First-principles data

Compound; Space group; Theory; Bulk modulus [GPa]
Ga3AlAsSb3; Pmm2, #25; SevenNet-0 (machine-learned potential); 46